Computed values

- Ga3FeMn4 (#162), (10-11) surface: r2SCAN meta-GGA surface energy per unit area 1.64 J m⁻²
- ScNd2Si2 (#127), (210) surface: r2SCAN meta-GGA surface energy per unit area 1.33 J m⁻²
- CuCaGe2 (#63), (111) surface: r2SCAN meta-GGA surface energy per unit area 0.84 J m⁻²
- SnGaCo6 (#123), (001) surface: r2SCAN meta-GGA surface energy per unit area 1.80 J m⁻²
- W7Ti8 (#136), (101) surface: r2SCAN meta-GGA surface energy per unit area 2.51 J m⁻²
- NaCl-type magnesium selenide, (100) surface: r2SCAN meta-GGA surface energy per unit area 0.40 J m⁻²
- CuZrGeSi (#129), (113) surface: r2SCAN meta-GGA surface energy per unit area 1.60 J m⁻²
- Ba5Nb4O15 (P-3m1), (0001) surface: r2SCAN meta-GGA surface energy per unit area 0.66 J m⁻²
- copper germanium telluride (#44), (112) surface: r2SCAN+rVV10 surface energy per unit area 0.52 J m⁻²
- Zn2Ca (#74), (011) surface: r2SCAN meta-GGA surface energy per unit area 0.70 J m⁻²
- NiTeO4 (#14), (010) surface: r2SCAN+U surface energy per unit area 1.16 J m⁻²
- sodium bismuth fluoride (#123), (101) surface: r2SCAN meta-GGA surface energy per unit area 0.35 J m⁻²